First-principles data

Within DFT-r2SCAN, SrAu12 (space group I4/mmm) is found to have a V/N of 19.4 Å³/atom.
K2NpBr2Cl4 (space group C2/m) was studied in r2SCAN+rVV10, where its computed band gap E_g equals 1.73 eV.